Computed values

crystal	system	theory	remark	equilibrium charge state for any Fermi level position in the Si gap [e]
interstitial O near the interface of SiO2 on Si(111)	0.6 Å into the Si from interface 1, bonded to 2 Si at charge 0, bonded to 2 Si at charge -2	r2SCAN	one site in one model; shallow levels aren't counted	0.00